Computed values

Formula & Symmetry & System & Theory & Remark & +1/0 charge-state transition energy at the dislocation core, referenced to the bulk valence band edge [eV] & Charge transition level ε(+1/0) in the bulk, relative to the VBM [eV] \\
\hline
silicon & Fd$\bar{3}$m & titanium interstitial at the Lomer edge dislocation, Burgers vector 1/2⟨110⟩, line along ⟨110⟩, glide plane (001), core structure: 5/7 ring, one defect per 15.4 Å of line & DFT (r2SCAN) & not checked against measurements; the crystal between the cell's cores is strongly sheared & 0.26 & 0.69 \\